Simulation summary

compound; case; method; remark; result
nickel substituted for silicon at the coincidence interface joining the silicon-terminated (111) faces of NiSi2 and 3C-SiC; one antisite atom per 1.13 nm², matched at 9:13 surface cells, rotated by 13.9°, SiC strained by 2.9% and 2.9%; r2SCAN; "not checked against measurements; an idealized interface, with no sites tried inside the SiC; the conductor would break within itself first"; antisite segregation energy to the free NiSi2 fracture surface relative to a substitutional site in bulk NiSi2 (negative if bound) 0.28 eV
C substituting for Si at the coincidence interface of Si-terminated NiSi2(111) with Ti-terminated TiN(111); one solute atom per 0.88 nm², matched at 7:12 surface cells, rotated by 10.9°, TiN strained by -2.8% and -2.8%; r2SCAN; "not checked against measurements; an idealized interface, with no sites tried inside the TiN; the conductor would break within itself first"; ΔEFS of a substitutional solute, bulk NiSi2 site to NiSi2 fracture surface (negative if bound) -0.24 eV